{"formula": "α-cristobalite SiO2(101) with 4.9 single silanols per nm²", "case": "band of the O-H stretch of hydrogen-bonded OH bonded to Si (one mode per cell) at the reacting site after the step O-H* + HfCl4 → O-HfCl3* + HCl, 1.6 nm² cell", "xc": "DFT (PBEsol)", "remark": "such values missed their lab check in r2SCAN+rVV10; the product may have lower forms", "harmonic wavenumber [cm⁻¹]": 3441}